Simulation summary

bare Si(100), with buckled dimers (p(2×2)), surface Si atom (bonded to H and 3 Si; 0.2 Å below the adsorbate-free surface's top heavy atom) beside reacted HCOOH (split into CHO2 (on Si) and H (on Si)), coverage 0.85 per nm² / PBEsol ΔSCF on r2SCAN+rVV10 geometries (remark: other products may be lower) / Si 2p3/2 core-electron binding energy (CEBE) from the adsorbate-free substrate's vacuum level on a scale anchored to one measured line: 104.60 eV / E_B(Si 2p3/2) − E_B(substrate Si 2p3/2): 0.26 eV